formula	space group	system	theory	result
Ag3NaSe4Zr	P-43m, cubic	(111) biaxial strain, ε_∥ = +2%, ε_⊥ = 0	DFT (LDA)	energy relative to the unstrained structure 5.279 meV/atom; mean in-plane stress (negative in compression) 1.565 GPa
Ga5Al2As4Sb3	R3m	-1.5% biaxial strain in the (10-10) plane	DFT-r2SCAN	energy relative to the unstrained structure 4.841 meV/atom; mean in-plane stress (negative in compression) -2.090 GPa
AlAsGa2Sb2	P3m1, trigonal	uniaxially strained by +2.25% along [0001], zero transverse strain	DFT-HSE06	energy relative to the unstrained structure 5.110 meV/atom; uniaxial stress (tension positive) 2.629 GPa
HfPdCuIn	F-43m	+3% biaxial strain in the (110) plane	SevenNet-l3i5 (machine-learned potential)	energy relative to the unstrained structure 13.29 meV/atom; mean in-plane stress (negative in compression) 3.931 GPa
hexagonal-diamond Ge	-	uniaxially strained by +2% along [1-100], zero transverse strain	GFN1-xTB (tight binding)	energy relative to the unstrained structure 3.440 meV/atom; uniaxial stress (tension positive) 2.239 GPa
zinc-blende InSb	-	(001) biaxial strain, ε_∥ = +3%, ε_⊥ = 0	DFT-PBEsol	energy relative to the unstrained structure 16.95 meV/atom; mean in-plane stress (negative in compression) 2.454 GPa
O2SrZn	R-3m, rhombohedral	biaxial ε_∥ = -1%, (10-10) plane	r²SCAN+D4	energy relative to the unstrained structure 1.661 meV/atom; mean in-plane stress (negative in compression) -1.431 GPa
Co2Si	Fm-3m, cubic	biaxial ε_∥ = +2%, (001) plane	PET-OMat-S (machine-learned potential)	energy relative to the unstrained structure 8.973 meV/atom; mean in-plane stress (negative in compression) 5.807 GPa
Be2P4SiSn	I-4, tetragonal	(001) biaxial strain, ε_∥ = +3%, ε_⊥ = 0	DFT-r2SCAN	energy relative to the unstrained structure 20.03 meV/atom; mean in-plane stress (negative in compression) 5.497 GPa
FeIn2RuSc2	Amm2, orthorhombic	+2.4% uniaxial strain parallel to [100]	DFT (LDA)	energy relative to the unstrained structure 5.046 meV/atom; uniaxial stress (tension positive) 4.058 GPa
zinc-blende AlSb	-	biaxial ε_∥ = -1.5%, (110) plane	DFT-PBEsol	energy relative to the unstrained structure 4.573 meV/atom; mean in-plane stress (negative in compression) -1.647 GPa
AlB3N4	P-4m2	+3% uniaxial strain along [110]	DFT-r2SCAN	energy relative to the unstrained structure 9.437 meV/atom; uniaxial stress (tension positive) 15.21 GPa